{"formula": "ZnTe", "sg": "P6422", "case": "+0.75% uniaxial strain along [0001]", "xc": "LDA", "lowest Γ-point phonon frequency excluding acoustic modes (imaginary reported as negative) [cm⁻¹]": 35.75}
{"formula": "orthorhombic Mg2Cd2ZnTe5 (magnesium cadmium zinc telluride)", "sg": "Imm2", "xc": "PET-MAD-S 1.6 (machine-learned potential)", "lowest Γ-point phonon frequency excluding acoustic modes (imaginary reported as negative) [cm⁻¹]": 29.89, "directionally averaged lattice thermal conductivity κ_L at room temperature [W/(m·K)]": 5.298, "κ_l,avg (300 K, no isotope scattering) [W/(m·K)]": 5.426}
{"formula": "hexagonal Co-Cu compound CoCu", "sg": "P63/mmc", "xc": "MACE-MPA-0 (machine-learned potential)", "volume per atom [Å^3/atom]": 11.5}
{"formula": "orthorhombic Co-Ni-Ru compound Co2Ni3Ru3", "sg": "Immm", "xc": "LDA", "magnetic moment [μB per atom]": 0.33}
{"formula": "hexagonal TiZrWN3 (titanium zirconium tungsten nitride)", "sg": "P-6", "xc": "MS-B86bl", "volume per atom [Å^3/atom]": 10.7}
{"formula": "tetragonal W-Au-Ni compound WAuNi2", "sg": "I-4m2", "xc": "r2SCAN", "remark": "without LO-TO splitting", "top zone-centre optical mode [cm⁻¹]": 249}
{"formula": "orthorhombic HfZr2Co3Zn3In3", "sg": "Imm2", "xc": "r2SCAN", "E_form [eV per atom]": -0.17}
{"formula": "Mg2Y6Ga3Si", "sg": "I4mm", "xc": "PBEsol", "bulk modulus B_0 [GPa]": 61}
{"formula": "monoclinic CsRbK2Cd4As4", "sg": "C2/m", "xc": "optB88-vdW", "volume per atom [Å^3/atom]": 31.4}
{"formula": "monoclinic K2GaYO4 (potassium gallium yttrium oxide)", "sg": "P2/m", "xc": "LDA", "E_form [eV per atom]": -2.52}
{"formula": "monoclinic In2Sc3P5 (indium scandium phosphide)", "sg": "C2/m", "xc": "r2SCAN", "average distance between P and its 6 nearest neighbours [Å]": 2.705}
{"formula": "cubic Zr-Sn-Pt compound ZrSnPt6", "sg": "Fm-3m", "xc": "PBEsol", "aggregate compressional wave velocity V_P [km s⁻¹]": 4.489, "isotropic aggregate V_S [km s⁻¹]": 2.241, "Debye temperature derived from elastic moduli [K]": 296.9}
{"formula": "trigonal PtMo2S3Se3", "sg": "P3m1", "xc": "HSE06", "theoretical E_g [eV]": 0.00}
{"formula": "rhombohedral Ge3In2S6", "sg": "R3m", "case": "in the Ge3Bi2S6 lattice", "xc": "HSE06", "theoretical E_g [eV]": 0.00}
{"formula": "trigonal K2CuIrH6 (potassium copper iridium hydride)", "sg": "P-3m1", "case": "(0001) plane strained biaxially by -0.5%", "xc": "PBEsol", "theoretical E_g [eV]": 1.72}
{"formula": "NaLiZrF6", "sg": "P312", "xc": "r2SCAN", "volume per atom [Å^3/atom]": 12.3}
{"formula": "orthorhombic PbZn4Te5 (lead zinc telluride)", "sg": "Imm2", "case": "in the HgZn4Te5 lattice", "xc": "optB86b-vdW+U", "theoretical E_g (direct) [eV]": 1.583}
{"formula": "CsPO3", "sg": "Immm", "xc": "MACE-MPA-0+D3(BJ) (machine-learned potential)", "maximum phonon frequency at Γ (simulation cell) [cm⁻¹]": 1178}
{"formula": "tetragonal Mo4GaGe (molybdenum gallium germanide)", "sg": "P4/mmm", "xc": "r2SCAN", "theoretical E_g [eV]": 0.00}
{"formula": "monoclinic LaYSc2Au4Si4", "sg": "C2/m", "xc": "vdW-DF2", "E_form [eV per atom]": -0.61}
{"formula": "A15 V3Pt", "case": "(001) plane strained biaxially by +1.6%", "xc": "r2SCAN", "density of states within about 0.2 eV of the Fermi energy [states/eV per atom]": 1.386, "E(ε) − E(0) [meV/atom]": 10.06, "average in-plane stress (tensile positive) [GPa]": 7.199}
{"formula": "rhombohedral WSTe", "sg": "R3m", "case": "at 1 gigapascals", "xc": "rev-vdW-DF2", "length of lattice vector a [Å]": 3.341, "unit-cell edge length c [Å]": 19.51, "density [g/cm^3]": 9.072, "mean nearest-neighbour (NN) spacing [Å]": 2.531, "minimum distance from S to its nearest neighbors [Å]": 2.435, "longest S bond length in the first coordination shell [Å]": 2.435}
{"formula": "orthorhombic W-Ta-Ru compound WTa2Ru5", "sg": "Fmm2", "xc": "PBEsol", "Debye temperature derived from elastic moduli [K]": 295.6}
{"formula": "AgAlSiTe4", "sg": "I-4", "xc": "PBEsol", "average electron effective mass [m_0]": 0.41}
{"formula": "orthorhombic Rh5Sb3 (rhodium antimonide)", "sg": "Cmmm", "xc": "HSE06", "remark": "without LO-TO splitting", "top zone-centre optical mode [cm⁻¹]": 262}
{"formula": "trigonal In4NAs3", "sg": "P3m1", "case": "at 4.5 gigapascals", "xc": "AM05", "density of states within about 0.2 eV of the Fermi energy [states/eV per atom]": 0.094}
{"formula": "SrHgSn", "sg": "P63mc", "xc": "LDA", "remark": "doubtful: it includes the strain energy of another functional's geometry", "E_form [eV per atom]": -0.67}
{"formula": "trigonal BaTiWO6 (barium titanium tungsten oxide)", "sg": "P312", "xc": "PBEsol", "remark": "doubtful", "average electron effective mass [m_0]": 2.55}
{"formula": "orthorhombic AlTeS", "sg": "Cmcm", "case": "at 4.5 gigapascals", "xc": "PBEsol", "lowest Γ-point phonon frequency excluding acoustic modes (imaginary reported as negative) [cm⁻¹]": -145.2}
{"formula": "trigonal Ga2AlPAs2", "sg": "P3m1", "xc": "PBEsol", "hole effective mass m_h* harmonically averaged over directions [m_0]": 0.144, "isotropic shear modulus μ (Hill approximation) [GPa]": 44.52, "Young's modulus (Voigt–Reuss–Hill average) [GPa]": 111.7, "elastic stiffness constant C11 [GPa]": 144.0, "elastic stiffness constant C12 [GPa]": 46.95}
{"formula": "cubic CsVP2 (cesium vanadium phosphide)", "sg": "Fd-3m", "xc": "PBEsol", "density of states within about 0.2 eV of the Fermi energy [states/eV per atom]": 0.480, "isotropic shear modulus μ (Hill approximation) [GPa]": 2.97, "Young's modulus (Voigt–Reuss–Hill average) [GPa]": 8.73, "elastic stiffness constant C11 [GPa]": 49.05, "elastic stiffness constant C12 [GPa]": 46.77, "elastic stiffness constant C44 [GPa]": 5.52}
{"formula": "hexagonal Mn3Sn", "xc": "PBEsol+SOC", "magnetic moment [μB per atom]": 2.43}